Compound; Symmetry; Functional; Result
monoclinic Al₇Ga₄Ca₃; C2/m; r2SCAN meta-GGA; "unscreened plasma energy of free electrons 3.77 eV; least unscreened plasma energy over polarisations 3.24 eV; lowest plasmon 13.87 eV; plasmonic quality −ε1/ε2 at 633 nm 0.04; sunlight absorbed by an opaque piece 34 %; daylight through a 10 nm film 14 %"
tetragonal NiCo; I4₁/amd; r2SCAN meta-GGA; "unscreened plasma energy of free electrons 7.13 eV; lowest plasmon 11.85 eV; plasmonic quality −ε1/ε2 at 633 nm 0.36; sunlight absorbed by an opaque piece 29 %; daylight through a 10 nm film 17 %; width of hyperbolic range 0.00 eV"
monoclinic NiNbHfGe₂; C2/m; r2SCAN meta-GGA; "unscreened plasma energy of free electrons 2.53 eV; least unscreened plasma energy over polarisations 2.25 eV; lowest plasmon 19.05 eV; sunlight absorbed by an opaque piece 48 %; daylight through a 10 nm film 22 %; width of hyperbolic range 0.00 eV"
cubic Fe₃MnSr₄O₁₂; Im3̄m; r2SCAN+U; "unscreened plasma energy of free electrons 2.76 eV; sunlight absorbed by an opaque piece 66 %; daylight through a 10 nm film 65 %; mean interband ε2 from 800 to 2500 nm 7.5"
rhombohedral AgPdNi₂Sc₄; R3̄m; r2SCAN meta-GGA; "unscreened plasma energy of free electrons 5.24 eV; least unscreened plasma energy over polarisations 5.08 eV; lowest plasmon 12.31 eV; plasmonic quality −ε1/ε2 at 633 nm 0.10; sunlight absorbed by an opaque piece 40 %; daylight through a 10 nm film 43 %"
La3TaPd12; P4/mmm; r2SCAN meta-GGA; "unscreened plasma energy of free electrons 3.10 eV; least unscreened plasma energy over polarisations 2.73 eV; lowest plasmon 10.19 eV; sunlight absorbed by an opaque piece 50 %; daylight through a 10 nm film 18 %; width of hyperbolic range 0.00 eV"
orthorhombic FeV₂B₂; Immm; r2SCAN meta-GGA; "unscreened plasma energy of free electrons 3.99 eV; least unscreened plasma energy over polarisations 3.87 eV; lowest plasmon 23.08 eV; sunlight absorbed by an opaque piece 41 %; daylight through a 10 nm film 21 %; width of hyperbolic range 0.00 eV"
orthorhombic Ga₃IrScY₂Ge₂; Amm2; r2SCAN meta-GGA; "unscreened plasma energy of free electrons 2.86 eV; least unscreened plasma energy over polarisations 2.66 eV; lowest plasmon 15.39 eV; sunlight absorbed by an opaque piece 51 %; daylight through a 10 nm film 20 %; width of hyperbolic range 0.00 eV"
Hf2TaPt9; P4/mmm; r2SCAN meta-GGA; "unscreened plasma energy of free electrons 2.53 eV; least unscreened plasma energy over polarisations 2.02 eV; lowest plasmon 13.59 eV; sunlight absorbed by an opaque piece 47 %; daylight through a 10 nm film 15 %; width of hyperbolic range 0.00 eV"
tetragonal Bi₂InPd₇; I4/mmm; r2SCAN meta-GGA; "unscreened plasma energy of free electrons 4.29 eV; least unscreened plasma energy over polarisations 3.86 eV; lowest plasmon 9.76 eV; plasmonic quality −ε1/ε2 at 633 nm 0.50; sunlight absorbed by an opaque piece 35 %; daylight through a 10 nm film 25 %"
tetragonal SnZn₃Mg₄; P4/mmm; r2SCAN meta-GGA; "unscreened plasma energy of free electrons 8.52 eV; least unscreened plasma energy over polarisations 8.20 eV; lowest plasmon 12.18 eV; plasmonic quality −ε1/ε2 at 633 nm 1.1; sunlight absorbed by an opaque piece 17 %; daylight through a 10 nm film 16 %"
Sc5P4S; I4/m; r2SCAN meta-GGA; "unscreened plasma energy of free electrons 3.71 eV; least unscreened plasma energy over polarisations 3.66 eV; lowest plasmon 0.97 eV; width of clear window above plasmon 0.00 eV; sunlight absorbed by an opaque piece 61 %; daylight through a 10 nm film 37 %"
orthorhombic Rh₅BaAs₃; Cmcm; r2SCAN meta-GGA; "unscreened plasma energy of free electrons 1.94 eV; least unscreened plasma energy over polarisations 1.72 eV; lowest plasmon 16.79 eV; sunlight absorbed by an opaque piece 44 %; daylight through a 10 nm film 22 %; width of hyperbolic range 0.00 eV"
hexagonal Ga₃Pt₂RhSc₃; P6̄2m; r2SCAN meta-GGA; "unscreened plasma energy of free electrons 3.28 eV; lowest plasmon 14.57 eV; sunlight absorbed by an opaque piece 46 %; daylight through a 10 nm film 23 %; width of hyperbolic range 0.00 eV; mean interband ε2 from 800 to 2500 nm 32"
monoclinic Sn₄PTe₂Se; P2/m; r2SCAN+rVV10; "unscreened plasma energy of free electrons 4.11 eV; least unscreened plasma energy over polarisations 3.73 eV; lowest plasmon 15.47 eV; plasmonic quality −ε1/ε2 at 633 nm 0.27; sunlight absorbed by an opaque piece 34 %; daylight through a 10 nm film 10 %"
monoclinic In₂CuSe₄; C2/m; r2SCAN+rVV10; "unscreened plasma energy of free electrons 2.56 eV; least unscreened plasma energy over polarisations 0.53 eV; lowest plasmon 16.31 eV; interband onset 0.56 eV; sunlight absorbed by an opaque piece 66 %; daylight through a 10 nm film 57 %"